{"compound": "elementary step CH3CH2I* → CH2CH2I* + H* on EtCp-covered Ru(0001) (1.9 EtCp nm⁻²)", "system": "A = 1.59 nm²", "method": "rev-vdW-DF2", "remark": "this method missed its lab check on clean surfaces' barriers; the saddle is mainly another motion than the bond's breaking; a reactant or product has no intact minimum; further bonds break past the saddle", "intrinsic activation energy of the surface step, from the adsorbed reactant [eV]": 0.08}
{"compound": "NH* → H* + N* on Al/Sc-terminated Al3Sc(111)", "method": "optB88-vdW//rev-vdW-DF2", "remark": "the same calculation in rev-vdW-DF2 missed its lab check", "intrinsic activation energy of the surface step, from the adsorbed reactant [eV]": 1.71}
{"compound": "the reaction hfac* → CHC(CF3)O* + CF3CO* on Rh(111)", "system": "hfac: hexafluoroacetylacetonate", "method": "optB88-vdW//rev-vdW-DF2", "remark": "the same calculation in rev-vdW-DF2 missed its lab check", "intrinsic activation energy of the surface step, from the adsorbed reactant [eV]": 0.77}
{"compound": "the reaction MoO2* → MoO* + O* on Si-terminated hexagonal MoSi2(10-11)", "method": "rev-vdW-DF2", "remark": "this method missed its lab check", "intrinsic activation energy of the surface step, from the adsorbed reactant [eV]": 0.90}
{"compound": "elementary step cyclo[CH(SiH2)CHCHCHCH]* → C5H5* + SiH2* on TiSi(210) (Si termination, cell axes b < c < a)", "method": "RPBE//rev-vdW-DF2", "remark": "the saddle is mainly another motion than the bond's breaking", "intrinsic activation energy of the surface step, from the adsorbed reactant [eV]": 0.56}
{"compound": "the reaction Mo((CH3)3CN)2(N(CH3)2)2* → Mo((CH3)3CN)2(CH3NCH2)(N(CH3)2)* + H* on Mo(110) precovered with 3.4 C2H5 per nm²", "system": "1.75 nm² cell", "method": "optB88-vdW//rev-vdW-DF2", "remark": "the same calculation in rev-vdW-DF2 missed its lab check on clean surfaces' barriers; the layer rearranges into a higher form than its reference, and a lower one may exist", "intrinsic activation energy of the surface step, from the adsorbed reactant [eV]": 0.56, "Ea,app (from the gas-phase reactant) [eV]": -2.02, "ΔΔE_TS (covered − clean, each vs. gas phase) [eV]": 2.17}
{"compound": "surface reaction SiCl2I2* → SiCl2I* + I* on the Ni-terminated δ-Ni2Si(100) surface (axes b < a < c)", "method": "rev-vdW-DF2", "remark": "this method missed its lab check; the barrier may be too low, as DFT didn't follow the whole path", "intrinsic activation energy of the surface step, from the adsorbed reactant [eV]": 0.25, "Ea,app (from the gas-phase reactant) [eV]": -1.44}
{"compound": "the reaction cyclo[CH(SiCl2)CHCHCHCH]* → cyclo[CH(SiCl)CHCHCHCH]* + Cl* on Ru/Si-terminated CsCl-type RuSi(110)", "method": "rev-vdW-DF2", "remark": "this method missed its lab check", "intrinsic activation energy of the surface step, from the adsorbed reactant [eV]": 0.62}
{"compound": "cleavage of cyclo[CH(SiH3)CHCHCHCH]* into C5H5* and SiH3* on the Si-terminated (021) facet of C49-phase TiSi2 (cell edges a < c < b)", "method": "optB88-vdW//rev-vdW-DF2", "remark": "the same calculation in rev-vdW-DF2 missed its lab check; the barrier may be too low, as DFT didn't follow the whole path", "intrinsic activation energy of the surface step, from the adsorbed reactant [eV]": 1.06, "Ea,app (from the gas-phase reactant) [eV]": -0.44}
{"compound": "reaction iPr-amd* → CH3CH(CH3)NC(CH3)NC(CH3)CH3* + H* on Co/Si-terminated CoSi(100)", "system": "iPr-amd: N,N'-diisopropylacetamidinate", "method": "optB88-vdW//rev-vdW-DF2", "remark": "the same calculation in rev-vdW-DF2 missed its lab check", "intrinsic activation energy of the surface step, from the adsorbed reactant [eV]": 0.97}
{"compound": "cleavage of iodine from surface-bound MoI2, with MoI and I both staying adsorbed, on Mo3Si(110) terminated by silicon", "method": "optB88-vdW//rev-vdW-DF2", "remark": "the same calculation in rev-vdW-DF2 missed its lab check", "intrinsic activation energy of the surface step, from the adsorbed reactant [eV]": 0.47}
{"compound": "dissociation of adsorbed Ir(CH2CHCH2)(CO)3 into adsorbed Ir(CH2CCH2)(CO)3 and H on Ir(211)", "method": "rev-vdW-DF2", "remark": "this method missed its lab check; it probably has a faster way to split", "intrinsic activation energy of the surface step, from the adsorbed reactant [eV]": 0.04, "Ea,app (from the gas-phase reactant) [eV]": -3.94}